DFT results

According to PBE, rhombohedral La2CF in R-3m, #166 has a theoretical bandgap energy of 0.00 eV.